[MACE-MPA-0 (machine-learned potential)] SnGe2Se3 in P4/mmm: formation energy = -0.3 eV per atom
[PBE] HfZr2TiSi4 in Pm, no. 6, -3% equibiaxial strain in (001), other strain components zero: energy relative to the unstrained cell = 36.30 meV/atom, mean in-plane stress, positive in tension = -12.19 GPa
[PBE] CdPbSSe in R3m, no. 160: volume = 25 Å³ per atom
[GW (G0W0@PBE)] rutile HfO2: calculated smallest direct gap = 5.543 eV; vs experimental value: HfO2 (phase not stated): smallest direct gap 5.9 eV
[LDA] CdZnTi2O6 in R3, no. 146, (0001)-plane biaxial strain: +1%: volume = 11 Å³ per atom
[PBE] Na3LiI4 in P-43m, no. 215: lowest optical phonon at the zone centre (negative if imaginary) = 26.08 cm⁻¹, mean electronic relative permittivity = 2.710, long-wavelength refractive index (mean over directions) = 1.646, birefringence (extraordinary less ordinary index) = 0.000
[PBE] CsPbCl2Br perovskite in P4/mmm, no. 123, (100)-plane biaxial strain: -1.2%: volume = 39 Å³ per atom
[PBE+U] Ba4MnNbO8 in Cmmm, no. 65: largest spin moment on one atom = 3.890 μB
[PBEsol] AlBNAs in Pmm2, no. 25: lattice constant a = 2.704 Å, lattice constant b = 3.578 Å, lattice constant c = 5.029 Å, density = 4.324 g/cm³, mean distance to the nearest neighbour = 1.815 Å
[PBEsol] BaCaTi2O6 in P4/mmm, no. 123, (001)-plane biaxial strain: +3%: energy relative to the unstrained cell = 22.77 meV/atom, mean in-plane stress, positive in tension = 9.847 GPa
[SevenNet-l3i5 (machine-learned potential)] Pt3Cu3SnSb in Pmm2, no. 25 (remark: without LO-TO splitting): highest zone-center phonon = 180 cm⁻¹
[rev-vdW-DF2] WMoS2Te2 in P-6m2, no. 187, [11-20]–[1-100] shear strain: +3.6%: energy relative to the unstrained cell = 3.849 meV/atom, shear stress = 2.066 GPa